Calculated properties

At the DFT-LDA level, Mg-substituted polar orthorhombic HfO<sub>2</sub> with Mg on 3.12% of cation sites and 1.56% of the O sites vacant to compensate it (ε = +2% (biaxial), (001) film, Hf<sub>31</sub>MgO<sub>63</sub> SQS supercell, uniform P reversal along the tetragonal-mediated path) (remark: not checked against measurements; the tetragonal structure is no minimum here, so the path may pass by others) shows an energy of the reversed state relative to the start, with the dopants left in place of 7.9 meV per formula unit and a spontaneous polarization (half the charge switched along c) of 47.1 μC/cm².